## TlCuSe (space group P4/nmm, #129)
r2SCAN+rVV10 results
calculated HOMO-LUMO energy gap ΔE_HL: 0.091 eV

## CdHgSSe (space group P3m1, #156), Al-for-Hg substitution (next to 1 S and 3 Se), 25% Al
HSE06 hybrid DFT results
calculated HOMO-LUMO energy gap ΔE_HL: 0.000 eV